## α-cristobalite SiO₂(101) with a single-silanol density of 4.9 nm⁻², band of the O-C stretch of CH3 bonded to O (mixed with the skeletal bend at Hf bonded to five O; the 3rd highest in wavenumber of 3 such; one mode per cell) at the reacting site after the step O-H* + Hf(OMe)4 → O-Hf(OMe)3* + MeOH, A_cell = 1.6 nm²
DFT (PBEsol) results
remark: not checked against measurements; the product may have lower forms
absolute IR intensity A per cell (E-field perpendicular to the surface): 7.4 km/mol

## clean Si(001)-2×1, band of the P-H stretch of PH2 bonded to Si (2 modes per cell) at the reacting site after the step PH3(g) → PH2* + H* (at the two atoms of one dimer (bare Si and bare Si)), 2.4 nm² cell
DFT (PBEsol) results
remark: not checked against measurements; the product may have lower forms; rough, from few k-points
absolute IR intensity A per cell (E ∥ surface, both directions summed): 15 km/mol